Sn3Ge2 (No. 44) by r²SCAN+SOC => formation energy 0.06 eV/atom
BaEu4Ca (No. 123) by SevenNet-0 (machine-learned potential) => elastic constant C44 8.95 GPa, Poisson's ratio (Hill average) 0.300, longitudinal speed of sound in a polycrystal 2.171 km/s, transverse speed of sound in a polycrystal 1.161 km/s, elastic Debye temperature 107.0 K